* InAu$_{4}$ (C2/m), $\mathrm{Kr_{i}}^{0}$, 30-atom cell: r2SCAN density of states within about 0.4 eV of the Fermi energy 0.251 states/eV per atom
* ThHfCa$_{2}$Br$_{12}$ (Pmm2), $\mathrm{v_{Br}}^{0}$ (site 8 of 8), 32-atom cell: HSE03 calculated largest spacing between adjacent energy levels near the Fermi level 1.689 eV, calculated ε(lowest unoccupied) − ε(highest occupied) 0.476 eV, total spin moment m$_{s}$ of the cell 1 μ_B, largest local magnetic moment (spin contribution) 0.208 μ_B
* (100)-oriented Sc$_{2}$YN$_{3}$ surface (Pmmn), 9.7 Å film: r2SCAN surface energy σ 2.55 J/m^2
* HfGeS (P4/nmm), $\mathrm{Al_{Ge}}$, 1 in 8: r2SCAN+SOC substitutional energy -0.12 eV
* Ga$_{2}$AuPtLa (P4/nmm): HSE06 (remark: doubtful) density of states within about 0.2 eV of the Fermi energy 0.424 states/eV per atom
* Ga2Si2O7 (C2/m), (110) surface, 9.7 Å film: r2SCAN+D4 calculated energy gap 3.86 eV
* GaIr$_{2}$Sr$_{2}$Si (P4mm): HSE06 calculated energy gap 0.00 eV
* ilmenite-type NbLiO$_{3}$ (R$\bar{3}$), $\mathrm{Ir_{Nb}}$, 1 in 8: r2SCAN lattice parameter a 5.197 Å, unit cell dimension c 14.19 Å, average distance from the dopant site to its 6 nearest neighbors 1.978 Å, ΔV$_{atom}$/V$_{atom}$ -0.706 %
* YZr3C2S2 (P3m1), P substituting for C (next to 6 Zr), 1 in 8: N12 (remark: doubtful: it includes the strain energy of another functional's geometry) substitutional energy -0.56 eV
* CsRb3Ag2PAs (Pm): PBEsol volume 32.0 A^3/atom
* Cs2Cu3HfF12 (R-3m): HSE12s (remark: not the ground state) calculated ε(lowest unoccupied) − ε(highest occupied) 6.242 eV, largest local magnetic moment (spin contribution) 0.884 μ_B
* K2ZnPo2 (Ibam), neutral K vacancy, 30-atom cell: HSE06 calculated largest spacing between adjacent energy levels near the Fermi level 1.946 eV, calculated ε(lowest unoccupied) − ε(highest occupied) 0.000 eV